Computed values

Within r2SCAN, V6CrSn (Pm-3, no. 200) is found to have a net magnetic moment μ of 0.01 μB/atom.

Ba4AsSe3 (I4/mmm, no. 139) was studied in r2SCAN+rVV10, where its net magnetic moment μ equals 0.00 μB/atom.

Within r2SCAN, Ba3NiON2 (P4/mmm, no. 123) is found to have a net magnetic moment μ of 0.00 μB/atom.

Within r2SCAN+rVV10, Cs3Pb2CuCl9 (P-3m1, no. 164) is found to have a net magnetic moment μ of 0.00 μB/atom.

MgMn4Rh5 (P4/mmm, no. 123) was studied in r2SCAN, where its net magnetic moment μ equals 0.00 μB/atom.

Within r2SCAN, ZrCoNi4 (F-43m) is found to have a net magnetic moment μ of 0.44 μB/atom.

Sr2PtSbO6 (C2/m, no. 12) was studied in r2SCAN, where its net magnetic moment μ equals 0.00 μB/atom.

Within r2SCAN+U, FrZnMnF6 (Imma, no. 74) is found to have a net magnetic moment μ of 0.00 μB/atom.

SrScMg2 (P4/mmm, no. 123) was studied in r2SCAN, where its net magnetic moment μ equals 0.07 μB/atom.

Within r2SCAN, Fe15Ge (Cmmm, no. 65) is found to have a net magnetic moment μ of 2.43 μB/atom.

Within r2SCAN, Mg2MnGa3 (Cmcm) is found to have a net magnetic moment μ of 0.00 μB/atom.

CoRh5Ga4 (P4/mmm, no. 123) was studied in r2SCAN, where its net magnetic moment μ equals 0.00 μB/atom.

HgFe2Br6Cl2 (P-3, no. 147) was studied in r2SCAN+U+rVV10, where its net magnetic moment μ equals 0.00 μB/atom.

NaMnP2O7 (P2_1, no. 4) was studied in r2SCAN+U, where its net magnetic moment μ equals 0.36 μB/atom.

Ti4Ni15Cu (P4/mmm) was studied in r2SCAN, where its net magnetic moment μ equals 0.09 μB/atom.

Within r2SCAN, Y6In2N (Fm-3m, no. 225) is found to have a net magnetic moment μ of 0.07 μB/atom.